Simulation summary

Formula & Symmetry & System & Functional & Remark & Result \\
\hline
bare AlN(10-10) & - & F atom (bonded to C, and to Al of the surface) of intact adsorbed octafluorocyclobutane, coverage 1.08 per nm² & r²SCAN on r²SCAN+rVV10 geometries & - & ground-state q$_{Bader}$(F) -0.72 e \\
amorphous oxide of Ga and Zn in the atomic ratio 2:1 & - & Ga atom (bonded to 4 O; 3.05 Å from the defect) at an O vacancy holding two H (charge 0; as two H on metals; the missing O was bonded to 2 Ga and 1 Zn; nearest metals Ga at 1.7 Å, Zn at 1.8 Å, Ga at 2.1 Å, Ga at 3.0 Å and Ga at 3.3 Å) & r²SCAN & such values missed their lab check; a learned potential made the glass & NQCC C_Q for Ga-71 -21.4 MHz; electric-field-gradient (EFG) asymmetry η 0.54 \\
InGaZnO4 & P2/m & Au on Ga's site, Ga and Zn ordered in rows, charge -1, spin 1/2, about Cs symmetry, nucleus: Zn with 5 O at 1.99 to 2.12 Å, 3.13 Å from the atom with the most spin, mean of 2 alike & DD-PBE0 on HSE06 geometries & - & quadrupole coupling constant of ⁶⁷Zn -11.3 MHz; Voronoi atomic spin population ρ -0.001 electrons \\
β-Ga2O3 & C2/m & Fe on Ga's site next to interstitial H, charge 0, spin 2, on the Ga site with 6 O at a mean 2.00 Å, about C1 symmetry, nucleus: O with 3 Ga at 1.85 to 2.08 Å and 1 Fe at 2.07 Å, 2.07 Å from the atom with the most spin & HSE06 & - & ¹⁷O principal hyperfine coupling constant (smallest in magnitude) -7.53 MHz; intermediate-magnitude principal value of the ¹⁷O hyperfine tensor -7.80 MHz; oxygen-17 hyperfine interaction tensor eigenvalue farthest from zero -12.9 MHz; core correction A$_{1c}$ to the ¹⁷O Fermi-contact hyperfine coupling 1.23 MHz \\
short-circuited metal/ferroelectric/metal stack of wurtzite Al$_{0.67}$Sc$_{0.33}$N (0001) on Pt(111), topped by Au(111) & - & 8 cation planes thick, ordered alloy with zigzag chains of the rarer cation, fcc Pt and fcc Au strained to fit the film, abrupt single-domain model & r²SCAN+rVV10 & not checked against measurements & interface-averaged electron Schottky barrier in the up-polarized state minus that in the down-polarized state -0.61 eV; ΔE (P$_{up}$ state minus P$_{down}$ state) -0.22 J/m^2; top-electrode voltage needed to cancel the built-in energy bias between the two polarities, to first order 0.11 V \\
Ta$_2$C & P-3m1 & B interstitial, energetically preferred site, relative to α-B (rhombohedral) & PBEsol on rescaled r²SCAN geometries & not checked against measurements & solution energy without ZPE correction -0.09 eV \\
hexagonal AlN (P63mc) with Sc substituting for 2.78% of the Al atoms (1.3×10²¹ cm⁻³) & - & regularly spaced neutral dopants, constrained to the pristine r2SCAN cell, no SO coupling & r²SCAN & the same calculation in HSE06 missed its lab check & theoretical ΔE$_g$ on doping (host-like band edges) 0.056 eV \\
amorphous InGaZnO$_4$ with an amorphous SiO$_2$ overlayer & - & O atom (bonded to 1 Ga at 1.85 Å, 1 Zn at 1.92 Å and 1 In at 2.12 Å; 2.8 Å from the defect's centre; 4.1 Å into the amorphous InGaZnO4 from the interface) at an O vacancy (charge +2; 2.2 Å into the amorphous InGaZnO4 from the interface) in a stack & PBEsol ΔSCF on HSE06 geometries & atoms' shifts narrowly missed their lab check; one small model of the interface; includes a wider rearrangement of the stack; an unsure alignment; the defect has rebonded away from its first site & change in the same atom's O 1s binding energy on introducing the defect -0.28 eV; initial-state term of ΔE$_B$(O 1s) relative to the same atom in the defect-free model -0.34 eV; final-state contribution to the O 1s core-level shift relative to the same atom without the defect 0.06 eV \\
gaseous NiCp(NO) & - & - & PBE0-D3(BJ) & - & energy of the triplet relative to the broken-symmetry singlet 94.5 kJ/mol \\
H$_2$(ads) → 2 H(ads) on Si-terminated NiSi$_2$(111), Ni precoverage 13.0 nm⁻² & - & simulation cell of 1.15 nm² in the surface plane & optB88-vdW//rev-vdW-DF2 & the same calculation in rev-vdW-DF2 missed its lab check on clean surfaces' barriers & forward activation barrier from the adsorbed reactant 0.50 eV; reverse activation barrier from the separately adsorbed products 0.13 eV; saddle-point energy with respect to the gaseous reactant 0.08 eV \\
MFM capacitor at 0 V (ferroelectric: tetragonal P4mm PbZr$_{0.5}$Ti$_{0.5}$O$_3$ (001), both electrodes: Ir (001)) & - & 16 cation planes thick, ending in (Zr,Ti)O2 below and PbO above, ordered alloy, fcc Ir strained to fit the film, abrupt single-domain model & r²SCAN+rVV10 & not checked against measurements; a band edge is near the Fermi level in r2SCAN+rVV10, so carriers may spill into the film; such voltages were far off in lab checks, mostly with the wrong sign & built-in voltage V$_{bi}$ (top minus bottom electron barrier, D = 0) 0.77 V \\
GaN & - & B replacing Ga adjacent to the F interstitial, charge -1, C3v symmetry, atom: the defect's B, with 1 F and 3 N as neighbours & r²SCAN & - & on-site IFC along the stiffest principal axis (rest of the lattice fixed) 40.6 eV/Å²; middle eigenvalue of the on-site force-constant matrix with all other atoms held fixed 16.9 eV/Å²; self-force constant along the softest principal axis with the rest of the lattice frozen 16.3 eV/Å² \\
Ta$_2$AlC & P6$_3$/mmc & In replacing C & PBEsol on r²SCAN geometries & not checked against measurements & defect formation energy of dissolved In, carbon chemical potential from diamond, In from its bulk 9.36 eV \\
monoclinic HfO$_2$ & - & La replacing Hf adjacent to the Cu interstitial, N↑ − N↓ equivalent to 1 μB at q = +1 and 0 μB at q = 0 & HISS & such values missed their lab check & vertical photoluminescence energy for electron capture at charge +1 1.82 eV; vertical photoionisation energy for electron release from charge state 0 5.31 eV \\
clean Al(111) & - & etch step CF4(g) → CF2 (on 1 Al) + 2 F (each on 1 Al) (CF4 breaking its C-F bond), lateral cell area of 1.10 nm² & RPBE//r²SCAN+rVV10 & not checked against measurements & adsorption energy before reaction (negative if bound) 0.07 eV; ΔE from the separated reactants to the product -1.33 eV \\
RuAl & Pm-3m & in tension along [210], other stresses relaxed & r²SCAN & past the first instability in r2SCAN & volume strain ε$_V$ in tension at ε = 22.5% 7.8 % \\
amorphous Ga-Zn oxide (Ga:Zn = 1:5) & - & 10 O atoms (those within 4 Å of the defect) at an O vacancy (charge 0; the missing O was bonded to 2 Ga and 1 Zn; nearest metals Ga at 1.3 Å, Ga at 1.5 Å, Zn at 2.6 Å, Zn at 3.1 Å and Zn at 3.1 Å) & r²SCAN & not checked against measurements; a learned potential made the glass & average initial-state O 1s core-level binding energy shift relative to the same atoms in the defect-free structure -0.08 eV \\
TiTaN$_2$ & I4$_1$/amd & $\mathrm{H_{i}}$ diffusion, (001) in-plane diffusion, highest-lying saddle configuration, hydrogen neighboured by 1 N & r²SCAN & the real crystal is probably full of vacancies, unlike this ideal one & Bader charge on H -0.08 e; hydrogen atomic volume V from Bader partitioning 2.5 Å^3 \\
the first intermediate in the aqueous cleavage of the Ge-N bond of GeF3-NH2 (a cluster model of the oxidised surface of a nitride of Ge) by F⁻ & - & 3 further explicit waters, etchant at 1 mol/L, associative path; at this point: adduct & ωB97M-V/SMD//B3LYP-D4 & - & Ge–N(leaving group) Wiberg bond index 0.89; IAO-derived charge of the germanium center 1.82 e; intrinsic atomic orbital (IAO) charge of the departing nitrogen -0.99 e; Ge–O Wiberg index for the newly created bond 0.50 \\
S-doped 4H-SiC (P6₃mc, 3.0×10²¹ cm⁻³, 6.25% of C sites substituted) & - & periodic supercell, dopant charge state q = 0, h site next to 4 Si, undoped r2SCAN cell parameters, site point group 3m, SOC not included & TASK on r²SCAN geometries & not checked against measurements; the structure may be peculiar to so small a cell; another form is close in energy, and other methods may prefer it & theoretical center of gravity of the in-gap impurity band relative to the valence-band maximum 1.43 eV; theoretical energy of the in-gap impurity band bottom with respect to the valence band edge 0.28 eV; theoretical highest energy of the in-gap dopant band relative to the VB edge 2.00 eV; electron occupancy of the impurity band in the bandgap 100 %; S character of the in-gap impurity band 8 %; total projected weight of the in-gap impurity states on S's neighbors 38 % \\
gaseous WOCl4(SMe2) & - & name: tetrachloro(dimethyl sulfide)oxotungsten & G0W0@ωB97X-D3(BJ)//ωB97X-D3(BJ) & not checked against measurements & IE of occupied level 1, numbered from the top with degenerate levels merged 10.0 eV; IE of occupied level 2, numbered from the top with degenerate levels merged 10.7 eV; IE of occupied level 3, numbered from the top with degenerate levels merged 11.4 eV; IE of occupied level 4, numbered from the top with degenerate levels merged 11.5 eV; IE of occupied level 5, numbered from the top with degenerate levels merged 11.6 eV; IE of occupied level 6, numbered from the top with degenerate levels merged 11.9 eV \\
gas-phase addition of HBr to WO$_2$Cl$_2$ to form WO(OH)BrCl$_2$ & - & - & transition-state theory with Eckart tunneling on ωB97M-V//ωB97X-D3(BJ) & not checked against measurements; part of the path wasn't followed, so the barrier may be higher; may be far slower at low pressure & log₁₀ reaction probability per collision (100 °C, high-pressure limit) -9.2; log₁₀ reaction probability per collision (200 °C, high-pressure limit) -8.2; log₁₀ reaction probability per collision (300 °C, high-pressure limit) -7.5; log₁₀ reaction probability per collision (400 °C, high-pressure limit) -7.0 \\
amorphous In-Zn oxide (In:Zn = 1:2) & - & O atom (bonded to 1 In and 4 Zn; 3.35 Å from the defect) at an O vacancy holding one H (charge -1; as H on metal; the missing O was bonded to 4 Zn; nearest metals Zn at 1.7 Å, Zn at 1.7 Å, Zn at 1.9 Å, Zn at 2.3 Å and Zn at 3.2 Å) & r²SCAN & such values missed their lab check; a learned potential made the glass; it may ionize in a larger cell; metals trap two of the electrons, and in HSE06 such forms are almost never as stable as charge +1; the sign means little, as η is near 1 & ¹⁷O QCC (C_Q) -2.07 MHz; electric-field-gradient (EFG) asymmetry η 0.94 \\
the reaction TiF4* → TiF3* + F* on Si-terminated C54-TiSi2(111) precovered with 10.3 Cl per nm² & - & 1.36 nm² cell & optB88-vdW//rev-vdW-DF2 & the same calculation in rev-vdW-DF2 missed its lab check on clean surfaces' barriers; the surface itself rearranges; counts from the reactant's rearranged layer; the top may be too high, as its layer is in a higher form than the reactant's; may include a further rebuilding of the surface; a lower path, on which other bonds change too, may exist; only an estimate, as no saddle converged & saddle-point energy with respect to the gaseous reactant 2.11 eV; ΔE$_{TS}$ relative to the clean surface (gas-phase reference for both) 2.30 eV \\
bare β-Si3N4(10-10) & - & C atom (in C2H3O2; bonded to 2 O and C) of reacted acetic acid (split into C2H3O2 (on Si) and H (on N)), coverage 0.76 per nm² & HSE06 ΔSCF on r²SCAN+rVV10 geometries & its lab check passed, but had no case like this; other products may be lower; less sure, as electrons probably drifted into a level that the hole pulls down & C 1s core ionization energy (relative to the vacuum level of the surface with no adsorbate, calibrated using one experimental peak) 295.41 eV \\
unsupported 6-cation-layer slab model of the rutile (P42/mnm) GeO$_2$ (110) surface & - & (2×1) surface supercell, unpassivated, 2 N_O + 1 V_O per 36 Å², dopants in the subsurface (second) cation layer & r²SCAN+rVV10 & not checked against measurements & mean N–cation coordination number 3; average N–ligand distance in the first coordination shell 1.870 Å; mean Bader charge q$_B$ of nitrogen -1.53 e; nearest oxygen vacancy–nitrogen distance 2.48 Å; shortest N–N distance 3.62 Å; shortest distance from O vacancy to N 2.49 Å \\
Co & P6$_3$/mmc & self-supporting film (orientation (0001), thickness 1.19 nm), 6 atomic layers thick, top surface covered by an ordered oxygen overlayer at 9.6 atoms nm⁻² & PBEsol & - & relaxed interlayer distance between layers 1 and 2 from the top 1.986 Å; relaxed interlayer distance between layers 2 and 3 from the top 1.995 Å; relaxed interlayer distance between layers 3 and 4 from the top 1.963 Å \\
α-quartz SiO$_2$ & P3$_2$21 & S replacing O adjacent to Sn replacing Si, total magnetization (μB): 0 for q = +2, 1 for q = +1, metastable minimum for q = +1 & HISS & it has rearranged away from the named sites; one charge is never the lowest (negative U) & total mass-weighted distortion ΔQ (+2/+1) 8.74 amu^½ Å; maximum displacement of any atom between the q = +2 and q = +1 geometries 0.78 Å \\
hydroxylated hexagonal La$_2$O$_3$(0001) surface with 10.0 OH/nm² & - & reaction OH* + H2S → SH* + H2O (surface group's replacement), 1.20 nm² slab cell & HSE06-D3(BJ)//r²SCAN+rVV10 & not checked against measurements & adsorption energy before reaction (negative if bound) -0.53 eV \\
Ti$_2$AlC & P6$_3$/mmc & vacancy-mediated Sn diffusion, substitutional on the Al site, paired with V_Al & PBEsol on r²SCAN geometries & not checked against measurements & solute–vacancy binding energy (positive = attractive) 0.13 eV \\
ZrC & Fm-3m & Mn dissolved, chemical-potential range limited by precipitation of the pure elements or by vacancies forming spontaneously, without other compounds as competing phases & optB86b-vdW on r²SCAN geometries & the same calculation in r2SCAN missed its lab check; this route is in doubt & Zr-rich equilibrium activation enthalpy of diffusion via V_Zr, with its most stable site as the zero of energy 10.98 eV; activation energy for C-vacancy-mediated diffusion at equilibrium under Zr-rich conditions, referenced to the most stable site 3.39 eV; activation energy for Zr-vacancy-mediated diffusion at equilibrium under C-rich conditions, referenced to the most stable site 9.79 eV; C-rich equilibrium activation enthalpy of diffusion via V_C, with its most stable site as the zero of energy 6.95 eV \\
amorphous multicomponent oxide with In, Ga and Zn cations in a mole ratio of 10:1:1 & - & O atom (bonded to 4 In; 3.04 Å from the defect) at an O vacancy holding one H (charge +1; as H on metal; the missing O was bonded to 2 In and 1 Ga; nearest metals Ga at 2.0 Å, In at 2.3 Å, In at 2.7 Å, Zn at 3.7 Å and Ga at 3.8 Å) & r²SCAN & not checked against measurements; a learned potential made the glass; without the cell's charged background, about 0.2 eV higher per unit of positive charge; with the core hole its sign may differ & initial-state contribution to the O 1s binding energy shift from the average over O atoms in the defect-free film 0.44 eV; ΔE$_B$(O 1s, initial state) with respect to the same site in the defect-free cell 0.10 eV \\